{"compound": "α-cristobalite SiO2(101) surface with 4.9 Si-CH3 groups per nm²", "system": "C atom (in C2H6N; bonded to 3 H and N; 0.2 Å above the adsorbate-free surface's top heavy atom; one of 2 alike) of reacted Sn(NMe2)4 (split into C7H21N3Sn (with CH3 from the slab, with no bond to the surface) and C2H6N (on Si)), coverage 0.61 per nm²", "method": "r2SCAN ΔSCF on r2SCAN+rVV10 geometries", "remark": "its lab check passed, but had no case like this; other products may be lower", "core-level C 1s binding energy (from the vacuum level of the adsorbate-free surface, calibrated to one measured line) [eV]": 290.05}